DFT results

Within DFT (PBEsol), neutral antisite tungsten on the molybdenum sublattice (W_Mo) (next to 4 Mo and 4 W) in WMo3 [P4/mmm, no. 123] (cell size N_atoms = 32) is found to have a DOS near E_F (about ±0.4 eV) of 0.626 states/eV per atom.
Within r2SCAN+SOC, carbon-site germanium (Ge_C) (site 1 of 3) in Nb6C3N [R3, no. 146] (on 1 of 12 sublattice sites) is found to have a DOS near E_F (about ±0.4 eV) of 0.416 states/eV per atom.
Hafnium-site tin (Sn_Hf) in Y2HfN3 [P-3m1, no. 164] (on 1 of 4 sublattice sites) was studied in DFT (PBEsol), where its DOS near E_F (about ±0.4 eV) equals 0.223 states/eV per atom.
Sr2Ni4SnAs3 [P-4m2, no. 115] was studied in optB88-vdW, where its DOS near E_F (about ±0.4 eV) equals 0.637 states/eV per atom.
Sulfur-site oxygen (O_S) (site 10 of 10) in Ta2W3S10 [P1, no. 1] (on 1 of 20 sublattice sites) was studied in rVV10, where its DOS near E_F (about ±0.4 eV) equals 0.339 states/eV per atom.
Neutral antisite platinum on the iridium sublattice (Pt_Ir) (next to 10 Ir and 2 Pt) in Ir7Pt [Fm-3m, no. 225] (cell size N_atoms = 32) was studied in r2SCAN meta-GGA, where its DOS near E_F (about ±0.4 eV) equals 1.045 states/eV per atom.
Within DFT-LDA, nickel-site copper (Cu_Ni) (site 3 of 4) in CaY3Ni8 [Cm, no. 8] (on 1 of 24 sublattice sites) is found to have a DOS near E_F (about ±0.4 eV) of 0.750 states/eV per atom.
Ti4Al7Ge [C2] (middle pair) was studied in HSE06 hybrid DFT, where its DOS near E_F (about ±0.4 eV) equals 0.376 states/eV per atom.
A neutral Sn interstitial in Y4InSnC2 [P-6m2] (32-atom cell) was studied in r2SCAN+rVV10+SOC, where its DOS near E_F (about ±0.4 eV) equals 0.351 states/eV per atom.
Neutral antisite aluminum on the lithium sublattice (Al_Li) (next to 8 Al, 2 Li and 2 Mg) in Li3MgAl4 [P-4m2, no. 115] (cell size N_atoms = 32) was studied in r2SCAN+D3(BJ) (remark: doubtful), where its DOS near E_F (about ±0.4 eV) equals 0.336 states/eV per atom.
Within HSE06 hybrid DFT, a neutral missing titanium atom (v_Ti) (site 2 of 4) in Ti4Nb3 [P21/m, no. 11] (cell size N_atoms = 28) is found to have a DOS near E_F (about ±0.4 eV) of 0.953 states/eV per atom.
Within AM05, Hg substituting for Ga in Li8Rh4AlGa3 [P-43m] (1 in 6) is found to have a DOS near E_F (about ±0.4 eV) of 0.330 states/eV per atom.
Within HSE06 hybrid DFT, a neutral Ir vacancy (6-fold site) in Ir3Ni5Si8 [Cm] (32-atom cell) is found to have a DOS near E_F (about ±0.4 eV) of 0.166 states/eV per atom.
φ-AgIn2 was studied in MS1, where its DOS near E_F (about ±0.4 eV) equals 0.371 states/eV per atom.
Within HSE06 hybrid DFT, CaCuZnAl [R3m, no. 160] is found to have a DOS near E_F (about ±0.4 eV) of 0.337 states/eV per atom.
Within r2SCAN meta-GGA, Hf2WPt [Cmmm, no. 65] is found to have a DOS near E_F (about ±0.4 eV) of 0.621 states/eV per atom, a VRH shear modulus G of 69.26 GPa, a Young's modulus E in the Hill approximation of 185.3 GPa, a Poisson's ratio (Voigt–Reuss–Hill average) of 0.338, a polycrystalline longitudinal sound velocity of 4.094 km s⁻¹ and a transverse acoustic velocity v_T in polycrystalline form of 2.026 km s⁻¹.